{"compound": "HfZrO4", "space_group": "P-1, #2", "system": "Sc replacing Zr (Sc_Zr), chemically ordered alloy", "method": "DD-RSH-CAM", "remark": "this charge state isn't settled", "shortest Sc–O separation, defect charge +3 [Å]": 2.03, "Δr(Sc) from the lattice site, q = +3 [Å]": 0.35}